First-principles data

Task: estimate the DFT (PBEsol) result for GaAl4As5 (space group Cm, monoclinic).
Answer: V/N 22.9 Å^3/atom

Q: What does DFT-LDA give for a 2D sheet of SnSSe (space group P3m1, trigonal) (4 layers)?
A: The cleavage energy is 0.19 J/m2.

Task: estimate the DFT (PBE) result for the (110) surface of Ba3ZnP2S (space group P4/mmm) (16.5 Å film).
Answer: IP 3.36 eV

Q: What does DFT (PBE) give for Al substituting for Ga in Ta3Ga2 (space group P4/mbm) (1 in 12)?
A: The DOS near E_F (about ±0.4 eV) is 0.356 states/eV per atom.

Q: What does MACE-MPA-0 (machine-learned potential) give for ZnPbO2 (space group P3121, trigonal)?
A: The formation enthalpy is -1.26 eV atom⁻¹.

Q: What does DFT (PBE) give for the SnTiO4 (100) surface (space group I-4m2, tetragonal) (5.8 Å film)?
A: The IP is 6.41 eV.

Q: What does WC give for the (110) surface of Li2CuGe (space group F-43m) (8.5 Å film)?
A: The electron work function is 4.03 eV.

Q: What does TPSS give for copper on the palladium site (CuPd) in BiPd4Ba2As3 (space group I4mm, tetragonal) (25% Cu)?
A: The DOS near E_F (about ±0.4 eV) is 0.353 states/eV per atom.